1. Hf4ZrS5Se5 (space group Cm, monoclinic), 2D form, 1 monolayer: HSE06+D3 cleaving energy 0.24 J m-2
2. La5NS4 (space group I4/mmm, tetragonal), (100) face, slab thickness = 8.1 Å: r2SCAN+SOC (remark: doubtful: it includes the strain energy of another functional's geometry) surface energy γ 0.93 J m-2
3. Y4CN (space group Imma, orthorhombic): PBEsol bulk modulus 78 GPa
4. Pt4S3Se5, neutral Se vacancy (site 3 of 5) in a sheet, 36-atom cell: r2SCAN theoretical maximum bandgap in the neighbourhood of the Fermi energy 0.633 eV, theoretical highest occupied to lowest unoccupied eigenvalue gap 0.633 eV